{"formula": "free-standing GeO₂ in the rutile structure (P42/mnm, (101) slab, thickness = 6 cation layers)", "case": "2×1 surface supercell (46 Å²), each surface carrying 2 additional O as peroxo species", "xc": "r2SCAN+rVV10", "remark": "not checked against measurements; rough", "ΔE(S→T) [eV]": 2.6}